Computed values

Within r²SCAN+rVV10, a SnS-type single-layer PbSnSSe (top sublayer Sn + Se, bottom sublayer Pb + S) (homogeneous ferroelectric switching, lattice constants fixed, s the path length over all atoms) (remark: not checked against measurements) is found to have an energy at reaction coordinate s = 0.05 Å with respect to the initial structure of 0.8 meV per 4-atom cell, an energy at reaction coordinate s = 0.11 Å with respect to the initial structure of 2.7 meV per 4-atom cell, an energy at reaction coordinate s = 0.17 Å with respect to the initial structure of 4.2 meV per 4-atom cell, an energy at reaction coordinate s = 0.22 Å with respect to the initial structure of 4.4 meV per 4-atom cell and an energy at reaction coordinate s = 0.24 Å with respect to the initial structure of 4.4 meV per 4-atom cell.